Calculated properties

According to GW (G0W0@LDA), ordered Sn0.5Si0.5O2 (#82) has a theoretical band gap of 6.09 eV.
At the GGA-PBEsol level, Al4CuRh (#123) (6 GPa) shows a lattice constant a of 4.155 Å, a lattice constant c of 5.409 Å, a density of 4.880 g/cm³, a mean distance to the nearest neighbour of 2.477 Å, a shortest distance from Al to its first shell of neighbours of 2.476 Å and a longest distance from Al to its first shell of neighbours of 2.938 Å.
At the GGA-PBE level, NaK2Cl3 (#139) shows a lattice constant a of 4.382 Å, a lattice constant c of 18.32 Å, a density of 1.960 g/cm³, a mean distance to the nearest neighbour of 2.968 Å, a shortest distance from Na to its first shell of neighbours of 2.901 Å and a longest distance from Na to its first shell of neighbours of 3.098 Å.
According to LDA, BiSb (#225) (remark: doubtful) has a density of states within about 0.2 eV of the Fermi level of 0.208 states/eV per atom and a mean Fermi velocity of 7.227 10⁵ m/s.
According to GGA-PBEsol, cubic perovskite SrNbO3 (Pm-3m) has a bulk modulus of 190 GPa.
At the GGA-PBEsol level, Ge6S3Se2Te (P4/mmm) (remark: doubtful: it includes the strain energy of another functional's geometry) shows a formation energy of -0.22 eV/atom.
At the PET-MAD-S 1.6 (machine-learned potential) level, ZrSi2O6 (C2) (+2.4% uniaxial strain along [010]) shows a volume of 15.9 Å³/atom.
At the PBE+U level, RbMgNiF6 (Imma) shows a lattice constant a of 7.202 Å, a lattice constant b of 7.372 Å and a lattice constant c of 10.23 Å.